## hexagonal La<sub>12</sub>PdAuIn<sub>4</sub> in P-62m
DFT (r2SCAN) results
average DOS within approximately ±0.4 eV of the Fermi level: 1.177 states/eV per atom

## Co2Pd3Ni2 in R3m
DFT (PBEsol) results
volume: 12.4 Å³ per atom